We ran DFT (PBEsol) on Ba2Cu2Cd2Te5 (C2/m) (remark: doubtful) and found that its electron band mass is 0.13 m_e.